Simulation summary

| Compound | Symmetry | Theory | Remark | Formation energy referenced to the Cc phases of Cd3SSe2 and Hg3SSe2 [meV per atom] |
|---|---|---|---|---|
| triclinic Hg3Cd3S2Se4 | P1 | B3PW91 | doubtful: it includes the strain energy of another functional's geometry | 0.130 |